Simulation summary

Ba3Ni2O6 in I4/mmm, (101) surface, 11.4 Å film
functional: PBEsol
calculated energy band gap: 0.0 eV

KMnO4, thin (001)-oriented layer, about 11 Å thick, with S for the outermost O
functional: HISS
calculated energy band gap: 1.7 eV

PtPdCu2, thin (110)-oriented layer, about 8 Å thick, with Mg for the outermost Cu
functional: LDA
calculated energy band gap: 0.0 eV

Fe2PdB2 in #127
functional: WC
calculated energy band gap: 0.0 eV